DFT results

| crystal | system | method | remark | result |
|---|---|---|---|---|
| Mo-terminated A15 Mo3Si(001) / 7 F atoms per nm² / Mo2Si-terminated A15 Mo3Si(001) junction | lower layer first, close-packed rows parallel | LAK + Landauer transport | the same calculation in r2SCAN missed its lab check on sharp joins of pure metals; an idealized interface; may not be converged; a lower structure may exist | area-normalized resistance 2.00 fΩ m²; average probability of electron reflection 62.1 %; area-normalized Landauer conductance 0.3103 ×10¹⁵ S/m² |
| amorphous HfO2 on amorphous Al2O3 | O atom (bonded to 3 Hf at 2.04 to 2.36 Å; 4.7 Å from the defect's centre; 3.3 Å into the amorphous HfO2 from the other interface) at an O vacancy (charge 0; 4.1 Å into the amorphous HfO2 from the interface) in a stack | HSE06 ΔSCF | atoms' shifts narrowly missed their lab check; one small model of the interface | O 1s BE shift vs. the same atom without the defect -0.06 eV |
| low-cristobalite SiO2(101) (single-silanol coverage: 4.9 nm⁻²) | band of the torsion of SH bonded to Mo (one mode per cell) at the reacting site after the step O-MoCl4* + H2S → O-MoCl3(SH)* + HCl (earlier: MoCl5 binds at O-H and loses Cl as HCl), slab model with a cell area of 1.6 nm² | rev-vdW-DF2 | not checked against measurements; the product may have lower forms | IR band intensity per simulation cell (electric field along the surface normal) 12 km/mol |
| reaction Rh(acac)(cod)* → Rh(cyclo[CCH2CH2CHCHCH2CH2CH])(acac)* + H* on Rh(211) precovered with 11.2 B per nm² | 1.78 nm² cell, acac: acetylacetonate, cod: 1,5-cyclooctadiene | rev-vdW-DF2 | - | transition-state C–H bond length for the bond being broken 1.59 Å; imaginary frequency of the transition state (magnitude, rigid slab) 435 1/cm; net Bader charge of the adsorbate at the transition state -0.34 e; ZPE correction to E_a,fwd -0.18 eV |